At the r²SCAN level, the (210) surface of zinc-blende GeSi in F-43m shows an E_surf of 1.4 J/m².

At the r²SCAN level, MgZnO₂ in P3m1, no. 156 shows a largest squared coupling factor of the longitudinal thickness mode of 15.9 %, a d33,max of 16.4 pC/N, a maximum longitudinal piezoelectric stress coefficient of 1.51 C/m2, a maximum effective transverse piezoelectric coefficient e31,f of 1.47 C/m2, a maximum longitudinal piezoelectric voltage coefficient of 163.7 mV m/N and a (e31,f²/ε)_max of 27.1 GPa.

At the r²SCAN level, NdPtIn in P-62m shows a heat of formation of -1.1 eV/atom.

According to GGA-PBEsol, InTiN2 in R-3m has a calculated energy band gap of 0.0 eV.

At the r²SCAN level, the (111) surface of dinickel silicide in I4/mmm, no. 139 (nonmagnetic calculation) shows an E_surf of 1.6 J/m².

According to Ziman's formula (on r²SCAN's electron-phonon coupling, with PBEsol's spin-orbit correction), LuBeGe in P6̄m2, no. 187 has a phonon-limited TCR at 300 K of 0.397 % per K.

According to r²SCANh, HgZn₂Se₃ in Cc, no. 9 has a magnetic moment per atom of 0.0 μB/atom.

At the r²SCAN level, Zr3Rh3In in Cmcm shows a calculated energy band gap of 0.0 eV.

At the r²SCAN's bands fitted to HSE06's (with spin-orbit coupling) level, Mg2BN2Br in C2/c shows an E_CBM − E_VBM of the bands used (HSE06+SOC) of 4.62 eV.

According to r²SCAN+U, Y₂VO₄(AsO₄) in I4̄m2, no. 119 has a heat of formation of -3.0 eV/atom.

According to HSE06 with spin-orbit coupling where it matters, Tl₂SnAs₂Se₆ in P3̄, no. 147 has an electron band mass of 0.36 m₀.

According to r²SCAN, on the structure from r²SCAN+rVV10, of the electrons alone, at long wavelengths, Ge₂TeS in P2₁/m, no. 11 has an index of refraction computed with r²SCAN of 3.874 and a r2SCAN birefringence of 0.465.

According to optB86b-vdW, BaOsSi in P4/nmm, no. 129 has a magnetic moment per atom of 0.0 μB/atom.

According to r²SCAN, Ti₃N in P6₃/mmc, no. 194 has an average volume per atom of 14 Å³/atom.

At the r²SCAN level, the (211) surface of A15 Mo₃Pt shows an E_surf of 2.8 J/m².

At the derived from AMSET without the carriers' screening of phonons (r²SCAN's bands fitted to HSE06's, with spin-orbit coupling), and from the phonons' Boltzmann equation (r²SCAN+rVV10) level, gamma-In2Se3 in P61 shows a p-type zT_max at 600 K with κ_lat extrapolated from 300 K of 0.244.

At the HSEsol, of the electrons alone, at long wavelengths level, Ba₃Al₂Sb₄ in Pnma, no. 62 shows a birefringence of 0.133 and a refractive index (RI) of 3.184.

According to r²SCAN, the (023) surface of ScAl₇N₈ in Cm, no. 8 has an E_surf of 2.2 J/m².

At the r²SCAN level, Al₄C₂SeS in P3m1, no. 156 shows a shear modulus of elasticity of 27 GPa and an elastic modulus of 66 GPa.

According to r²SCAN, SrNiSi₃ in I4mm, no. 107 has a clean-limit λL (r2SCAN, SOC-corrected where applicable) of 49 nm, an intrinsic coherence length ξ0 (r²SCAN, SOC-corrected where applicable) of 860 nm, an electron–phonon coupling constant times mean square phonon energy of 347 meV² and an α²F-weighted log-average phonon energy from r2SCAN, including any correction for SOC of 24.2 meV.

According to r²SCAN, the (210) surface of NaAgO in I4/mmm has an E_surf of 0.5 J/m².

At the r²SCANh level, LaGaTe₂ in R3̄m, no. 166 (remark: without LO-TO splitting) shows a highest phonon wavenumber at q = 0 (without LO–TO splitting) of 145 cm^-1.

At the r²SCAN level, TaRuB in Pmma, no. 51 shows a theoretical density of 13.41 g/cm^3, a signed distance to the hull of all other phases (positive above) of 15 meV/atom, a cohesive energy per atom of 7.48 eV/atom and a N(EF) of 0.53 per eV per atom.

At the the Boltzmann equation for a metal (on r²SCAN's electron-phonon coupling, with PBEsol's spin-orbit correction) level, Lu₂C in R3̄m, no. 166 shows a conduction-electron mean free path at 300 K calculated with r2SCAN plus any correction for spin-orbit interaction of 6.8 nm, a ρph(300 K) from r2SCAN with any SOC correction of 53.47 micro-ohm cm, an electrical resistivity of a square nanowire 8 nm wide at 300 K (r2SCAN, with any SOC correction) of 59.4 micro-ohm cm, a Drude relaxation time at 300 K (r2SCAN, with any spin-orbit correction) of 23.2 fs, a resistivity anisotropy ρ_max/ρ_min of 10.25 and a smallest principal value of the phonon-limited resistivity tensor at 300 K of 37.39 micro-ohm cm.

At the r²SCAN level, fluorite-type CoSi2 in Fm-3m shows a shear modulus of elasticity of 80 GPa and an elastic modulus of 212 GPa. Measurements on it find a Young's modulus of 160 GPa.

According to AMSET (on r²SCAN's bands), K2NiF4-type Ba₂ZrO₄ (wavelength: 193, thickness: 2000, diameter: 50, bias: 3, gap: HSE06, bands: semilocal, electron mobility: 16) (remark: with an input set by hand) has a hole mobility in the photodiode of 4.8 cm²/Vs.

According to Boltzmann equation in the hybrid HSE06, LuCuO₂ in R3̄m, no. 166 has a coherence fraction κC/κL at 300 K (HSE06, BTE) of 0.38 %, a κ_lat anisotropy (most conductive over least conductive direction) at T = 300 K in HSE06 of 1.48, a κL along the lowest-κL direction (HSE06, 300 K) of 22.4 W/(m K), an average frequency-normalised phonon broadening at 300 K at the HSE06 level of 1.3 % and a mean phonon thermal conductivity at 300 K from Boltzmann transport with the HSE06 hybrid functional of 26.00 W/(m K).

At the AMSET without the carriers' screening of phonons (r²SCAN's bands fitted to HSE06's, with spin-orbit coupling) level, ZnInAsS in R3m shows a fraction of hole scattering due to polar phonons in the pure crystal at 600 K of 92 %, a p-type power factor anisotropy at 600 K (AMSET, best-axis peak over worst-axis value at the same doping) of 26.9, a (S²σ)_max for hole doping along the highest-PF axis (AMSET, T = 600 K) of 14.4 μW/(cm K²), a σ (p = 10¹⁹ cm⁻³, 600 K, AMSET) of 55 S/cm and an AMSET-calculated mobility at 600 K for a hole concentration of 10¹⁹ cm⁻³ of 34 cm²/Vs.

At the r²SCAN level, the (0001) surface of Bi₄MgTe₇ in P3̄m1, no. 164 shows an E_surf of 0.0 J/m².

According to r²SCAN0, AlTaO4 in C2/m has a calculated energy band gap of 7.0 eV.

According to r²SCAN, FeCo₄Al in P3m1, no. 156 has a magnetic moment per atom of 1.6 μB/atom.

At the r²SCAN level, Sc₁₁Mg₉Rh₄ in Cmmm, no. 65 shows a theoretical density of 3.68 g/cm^3, a signed distance to the hull of all other phases (positive above) of 8 meV/atom, a cohesive energy per atom of 3.77 eV/atom and a N(EF) of 0.79 per eV per atom.